AlYMgGe2 [P3m1] was studied in r²SCAN, where its unit cell dimension a equals 4.264 angstrom and its cell length c equals 6.908 angstrom.

Within r²SCAN, In2AgPTe2 [I-4m2] is found to have a volume of 31.0 Å³/atom.

PbFCl-type NdSeF was studied in HSE06, where its computed largest spacing between adjacent energy levels near the Fermi level equals 1.614 eV, its computed highest occupied to lowest unoccupied eigenvalue gap equals 1.614 eV and its largest atomic spin magnetic moment equals 2.950 μ_B.

MoCr3C2 [Fmm2] was studied in RPA@r2SCAN, where its formation energy from the elements equals 0.11 eV atom⁻¹.

Within r2SCAN+rVV10, Ge substituting for Si (4-fold site) in La2Pt4AlSi3 [C222] (1 in 9) is found to have a mean density of states in a window of roughly ±0.4 eV centred on E_F of 0.488 states/eV per atom.

U3O8 [P-31m] was studied in AM05+U (remark: doubtful), where its mean density of states in a window of roughly ±0.4 eV centred on E_F equals 0.543 states/eV per atom and its spin polarization P close to the Fermi level equals 99.97 %.

a (001)-oriented WSTe surface [F-43m] (film thickness 10.2 Å) was studied in r²SCAN, where its surface energy γ equals 0.41 J m-2.

Within rVV10, a neutral missing Ni atom (v_Ni) in Ni4IrNb [F-43m] (periodic cell with 24 atoms) (remark: doubtful) is found to have a total spin moment m_s of the cell of 2.18 μ_B.

Within r²SCAN, PdNiPt8La2 [P-6m2] is found to have a mean density of states in a window of roughly ±0.4 eV centred on E_F of 0.691 states/eV per atom, a G_H of 74.24 GPa, a Young's modulus (Voigt–Reuss–Hill average) of 196.6 GPa, a mixing enthalpy with respect to P6/mmm LaPt4Ni and P6/mmm LaPt4Pd of 17.91 meV/atom, a Hill-averaged Poisson ratio of 0.324 and a polycrystalline longitudinal sound velocity of 4.329 km/s.

A thin film exposing the (110) face of V2Sr2O7 (~12 Å thick, indexed on the ordered crystal's axes, outermost O replaced by S) was studied in PBEsol+DMFT, where its computed electronic band gap equals 2.28 eV.

a (101)-oriented ordered In0.5Ga0.5Te surface [I4/mcm] (film thickness 5.2 Å) was studied in r²SCAN, where its valence band maximum below the vacuum level equals 4.74 eV.

Within MACE-MPA-0 (machine-learned potential), a (100)-oriented In5Hf2 surface [P4/mbm] (film thickness 10.2 Å) is found to have a surface energy γ of 1.01 J m-2.

AuNiTi2 [P4mm] was studied in PBEsol, where its volume equals 14.8 Å³/atom.

Pb6Ni2SrBa [Amm2] was studied in r²SCAN, where its incompressibility equals 52 GPa.

A neutral missing Al atom (v_Al) (site 1 of 6) in Al6GaN3P4 [R3m] (42-site supercell, all Δμ = 0 relative to the elemental phases) was studied in mBEEF (remark: doubtful: it includes the strain energy of another functional's geometry), where its defect formation energy equals 4.91 eV.

Within r²SCAN, a neutral missing Cu atom (v_Cu) in InCu2Pd [P4/mmm] (32-site supercell, all Δμ = 0 relative to the elemental phases) is found to have a defect formation energy of 0.41 eV.

A thin film exposing the (110) face of PdCoLaP2 (~8 Å thick ({100} of the parent tetragonal lattice), outermost Co replaced by Ru) was studied in LDA, where its computed electronic band gap equals 0.00 eV.

In4AlP3As2 [Imm2] was studied in MACE-MPA-0 (machine-learned potential), where its G_H equals 27.89 GPa, its Young's modulus (Voigt–Reuss–Hill average) equals 73.42 GPa, its Hill-averaged Poisson ratio equals 0.316, its hardness (Vickers, empirical estimate) equals 4.211 GPa, its polycrystalline longitudinal sound velocity equals 4.757 km/s and its polycrystalline shear wave velocity equals 2.466 km/s.

Experiment gives Ta2ZnO6 (Pbcn) a band gap of 4.36 eV. trirutile Ta2ZnO6 was studied in HISS, where its computed largest spacing between adjacent energy levels near the Fermi level equals 5.349 eV and its computed highest occupied to lowest unoccupied eigenvalue gap equals 5.349 eV.

A neutral Pd vacancy in PtPd [P-6m2] (36-atom cell) was studied in r²SCAN, where its avg. 1NN radial relaxation around the defect (+ outward, − inward) equals -0.055 angstrom and its greatest distance moved by any host atom equals 0.073 angstrom.

A thin film exposing the (100) face of NiScC2 (around 8 angstroms thick, outermost nickel swapped out for iron) was studied in r²SCAN, where its magnetic moment per atom equals 0.24 μB per atom.

Within LDA, a P atom occupying a Se lattice site (P_Se) (site 4 of 4) in 4M-YSeF (1/16 substitution) is found to have a total spin moment m_s of the cell of 0.976 μ_B and a largest atomic spin magnetic moment of 0.584 μ_B.

Within r2SCAN+D3(BJ), NbTi2Ge6 [C222] is found to have a volume of 15.6 Å³/atom.

Within r²SCAN, Ga2Zn3Sr [P6/mmm] is found to have a unit cell dimension a of 5.674 angstrom and a cell length c of 4.132 angstrom.

Within vdW-DF2, γ-TiAl [P4/mmm] is found to have a mean density of states in a window of roughly ±0.4 eV centred on E_F of 0.899 states/eV per atom.

A neutral Co antisite on the vanadium site (Co_V) in Ga3Co2V [P4/mmm] (24-site supercell, all Δμ = 0 relative to the elemental phases) was studied in r²SCAN (remark: doubtful), where its defect formation energy equals 0.26 eV.

Within HSE06, a neutral missing Sr atom (v_Sr) (site 2 of 3) in Bi2Sr4O [P2_1/m] (periodic cell with 28 atoms) is found to have an avg. 1NN radial relaxation around the defect (+ outward, − inward) of 0.121 angstrom and a greatest distance moved by any host atom of 0.819 angstrom.

a (100)-oriented In2Ir2La surface [I4/mmm] (film thickness 8.6 Å) was studied in r²SCAN, where its surface energy γ equals 1.11 J m-2.

Within MS-B86bl, a 2D slab of MnC2O6 [R-3] (4-layer) is found to have an electron affinity of 5.60 eV.

Within PBEsol, a Mn atom occupying an Ir lattice site (Mn_Ir) in IrNb [P4/mmm] (1/16 substitution) is found to have an energy of substitution of 1.51 eV.

a (100)-oriented Ru2WNbTa2 surface [Cmmm] (film thickness 4.4 Å) was studied in HISS, where its mean density of states in a window of roughly ±0.2 eV centred on E_F equals 0.644 states/eV per atom.

CaOBr [C2/m] was studied in r2SCAN+D4, where its computed largest spacing between adjacent energy levels near the Fermi level equals 3.382 eV and its computed highest occupied to lowest unoccupied eigenvalue gap equals 3.382 eV.